Calculated properties

C on O's site next to interstitial Cu in monoclinic HfO2 (P21/c) (charge 0, spin 1/2, on the O site with 4 Hf at a mean 2.20 Å, about C1 symmetry, nucleus: O with 3 Hf at 2.04 to 2.14 Å, 2.65 Å from the atom with the most spin) was studied in DD-PBE0 on HSE06 geometries, where its ¹⁷O hyperfine coupling (A$_{xx}$ + A$_{yy}$ + A$_{zz}$)/3 equals -9.48 MHz, its anisotropic ¹⁷O hyperfine coupling constant b (A∥ = a + 2b) equals -5.23 MHz, its eQV_zz/h at the ¹⁷O nucleus equals 0.86 MHz and its Voronoi spin population of the atom equals 0.032 electrons.

A nearest-neighbor Sc$_{Zr}$–Sc$_{Zr}$ pair in monoclinic ZrO$_2$ (charge -1, spin 1/2, about C1 symmetry, nucleus: O with 2 Zr at 2.02 to 2.13 Å and 1 Sc at 2.06 Å, 2.79 Å from the atom with the most spin) was studied in PBEsol on HSE06 geometries (remark: this charge is never the stable one), where its ¹⁷O hyperfine coupling (A$_{xx}$ + A$_{yy}$ + A$_{zz}$)/3 equals -4.49 MHz, its anisotropic ¹⁷O hyperfine coupling constant b (A∥ = a + 2b) equals -8.65 MHz, its eQV_zz/h at the ¹⁷O nucleus equals 0.85 MHz and its Voronoi spin population of the atom equals 0.056 electrons.